Zn2Fe3RhO8 (R-3m, #166) | r²SCAN+U | per-atom electron population of the occupied O(2p) states: 5.2 | band center ε_2p − E_VBM of occupied O states: -3.92 eV